First-principles data

According to PBEsol, NaAgF$_2$ (space group P6$_3$/mmc, No. 194) has a heat of formation of -1.80 eV/atom. According to PET-OMat-S (machine-learned potential), NbRu$_2$Al (space group Fm$\bar{3}$m, No. 225) has a lowest q = 0 optical phonon frequency ν$_{opt}$ (minus sign if imaginary) of 196.9 cm⁻¹. At the HSE06 level, Ag$_5$Pd (space group R32, No. 155) (keeping the Ag$_5$In lattice) shows an average DOS within approximately ±0.2 eV of the Fermi level of 0.236 states/eV per atom. At the r2SCAN-L level, BeMgCd2TeSe3 (space group Cm) shows a heat of formation of -0.80 eV/atom. At the HSE06 level, Au$_2$ZnSiTe$_4$ (space group I$\bar{4}$, No. 82) shows a computed direct gap E$_g$,dir of 0.648 eV and a hole conductivity effective mass (directional harmonic mean) of 0.140 m_e. At the PBEsol level, Ba$_5$MgS$_6$ (space group C2/m, No. 12) shows a computed direct gap E$_g$,dir of 2.122 eV. At the r2SCAN+rVV10 level, ScMnAsO (space group P4/nmm, No. 129) (under biaxial strain of +1% in the (001) plane, other dimensions fixed) shows an average DOS within approximately ±0.2 eV of the Fermi level of 0.476 states/eV per atom, a DOS spin polarization near E$_F$ of 20.30 %, a largest on-site spin moment of 3.494 μ_B, a ΔE vs. the undeformed cell of 1.690 meV per atom and an avg. in-plane stress (+ = tension) of 1.785 GPa. At the r2SCAN+D3(BJ) level, Y$_2$OH$_4$ (space group R$\bar{3}$m, No. 166) shows a lowest q = 0 optical phonon frequency ν$_{opt}$ (minus sign if imaginary) of 118.8 cm⁻¹, an ε$_∞$ (isotropic average) of 6.365 and an orientationally averaged refractive index in the long-wavelength limit of 2.523.